DFT results

hafnium-doped R3m InGaZnO$_4$ with a dopant concentration of 1.4×10²¹ cm⁻³ (11.1% of the gallium sites), crystal with separate Ga and Zn layers, neutral dopants in a periodic supercell, undoped r2SCAN lattice parameters, without SOC
functional: HSE06 on r²SCAN geometries
remark: not checked against measurements
number of conduction-band electrons per donor: 1
calculated intrinsic band gap of the host material: 2.995 eV

C–H bond scission in adsorbed ethylcyclopentadienyl to give cyclo[C(CHCH$_3$)CHCHCHCH]* + H* on Ru(10$\bar{1}$1)
functional: harmonic transition-state theory on optB88-vdW//rev-vdW-DF2
remark: the same calculation in rev-vdW-DF2 missed its lab check on barriers
log₁₀ of the forward rate constant k$_f$ (s⁻¹) at 200 °C: 13.0
log₁₀ of the forward rate constant k$_f$ (s⁻¹) at 300 °C: 13.1
log₁₀ of the forward rate constant k$_f$ (s⁻¹) at 400 °C: 13.1
log10(k$_{rev}$/s⁻¹) at 300 °C, per site at unit coverages: 7.3